Q: What does harmonic phonons (r²SCAN+U+rVV10, with PBE+U's Born charges) give for tetragonal SrCrCl4 (space group I4/mcm, No. 140)?
A: The lowest optical phonon frequency at Γ from r2SCAN+U (negative if imaginary) is 46 1/cm, the highest zone-centre mode frequency from r²SCAN+U, neglecting LO–TO splitting is 314 1/cm, the r2SCAN+U frequency of the lowest cell-doubling zone-boundary phonon (imaginary modes listed as negative) is 17 1/cm, the wavenumber of the largest imaginary mode at the r²SCAN+U level (written as negative, 0 if absent) is 0 1/cm, the phonon ω_max (r2SCAN+U) is 355 1/cm and the average vibrational frequency from r2SCAN with a Hubbard U correction is 160 1/cm.

Task: estimate the r²SCAN+U+rVV10, harmonic result for VO2F (space group Pm).
Answer: lowest optical phonon frequency at Γ from r2SCAN+U (negative if imaginary) 111 1/cm, highest zone-centre mode frequency from r²SCAN+U, neglecting LO–TO splitting 1110 1/cm, r2SCAN+U frequency of the lowest cell-doubling zone-boundary phonon (imaginary modes listed as negative) 58 1/cm, wavenumber of the largest imaginary mode at the r²SCAN+U level (written as negative, 0 if absent) 0 1/cm, phonon ω_max (r2SCAN+U) 1136 1/cm and average vibrational frequency from r2SCAN with a Hubbard U correction 397 1/cm

Task: estimate the harmonic phonons (r²SCAN+U, with PBEsol+U's Born charges) result for rhombohedral CoHfF6 (space group R-3, No. 148).
Answer: lowest optical phonon frequency at Γ from r2SCAN+U (negative if imaginary) 86 1/cm, highest zone-centre mode frequency from r²SCAN+U, neglecting LO–TO splitting 651 1/cm, r2SCAN+U frequency of the lowest cell-doubling zone-boundary phonon (imaginary modes listed as negative) 43 1/cm, wavenumber of the largest imaginary mode at the r²SCAN+U level (written as negative, 0 if absent) 0 1/cm, phonon ω_max (r2SCAN+U) 651 1/cm and average vibrational frequency from r2SCAN with a Hubbard U correction 266 1/cm

Q: What does harmonic phonons (r²SCAN+U, with PBE+U's Born charges) give for cubic ZrVF6 (space group Fm-3m, No. 225)?
A: The lowest optical phonon frequency at Γ from r2SCAN+U (negative if imaginary) is 4 1/cm, the highest zone-centre mode frequency from r²SCAN+U, neglecting LO–TO splitting is 632 1/cm, the r2SCAN+U frequency of the lowest cell-doubling zone-boundary phonon (imaginary modes listed as negative) is 8 1/cm, the wavenumber of the largest imaginary mode at the r²SCAN+U level (written as negative, 0 if absent) is 0 1/cm, the phonon ω_max (r2SCAN+U) is 645 1/cm and the average vibrational frequency from r2SCAN with a Hubbard U correction is 274 1/cm.